{"compound": "thermal MoI₄–Si₂H₆ ALD cycle for MoSi₂ on the Mo/Si-terminated (110) face of tetragonal MoSi₂", "system": "doses: 10 Pa for 2 s then 100 Pa for 10 s, with 5 s purges", "method": "a mean-field microkinetic model on rev-vdW-DF2 (worse than guessing on published processes)", "remark": "this model missed its lab check; growth from the precursor alone may be false; some by-products' volatility is assumed; self-limited growth; the outcome rests on a by-product's vapour pressure, which is very unsure", "net Mo growth per cycle (400 °C) [atoms/nm²]": 4.8, "net Si growth per cycle (400 °C) [atoms/nm²]": 9.6}
{"compound": "thermal ALD of Mo5Si3 on Si-terminated Mo5Si3(110) from MoCl4, then SiH3Cl", "system": "doses: 10 Pa for 2 s then 100 Pa for 10 s, with 5 s purges", "method": "a mean-field microkinetic model on RPBE//rev-vdW-DF2 (worse than guessing on published processes)", "remark": "this model missed its lab check; some by-products' volatility is assumed; self-limited growth, off the film's composition", "net Mo growth per cycle (300 °C) [atoms/nm²]": 0.53, "net Si growth per cycle (300 °C) [atoms/nm²]": 1.1}
{"compound": "thermal ALD of Mo2N on Mo/N-terminated β-Mo2N(001) from Mo(C6H6)2, then (CH3)2NNH2", "system": "doses: 10 Pa for 2 s then 100 Pa for 10 s, with 5 s purges", "method": "a mean-field microkinetic model on r2SCAN+rVV10//rev-vdW-DF2 (worse than guessing on published processes)", "remark": "this model missed its lab check; the model lacks some of a nitride's states, so a lack of growth may be false; the model has no sink for the precursor's carbon, so any that stays limits growth; saturation is unsure, as dense layers rebuild the surface; no growth of Mo2N, with solid C favoured; that may be false, as this functional puts deposition too far uphill", "net Mo growth per cycle (400 °C) [atoms/nm²]": 0.00, "net N growth per cycle (400 °C) [atoms/nm²]": 0.00}
{"compound": "Mo deposition on an Mo(110) substrate by thermal ALD with sequential exposures to MoI₄ and then Zn(C₂H₅)₂", "system": "doses: 10 Pa for 2 s then 100 Pa for 10 s, with 5 s purges", "method": "a mean-field microkinetic model on RPBE//rev-vdW-DF2 (worse than guessing on published processes)", "remark": "this model missed its lab check; unlimited, CVD-like growth from an endless supply of gas, with solid C favoured; not yet steady", "net Mo growth per cycle (200 °C) [atoms/nm²]": 2.2, "net Mo growth per cycle (300 °C) [atoms/nm²]": 3.0}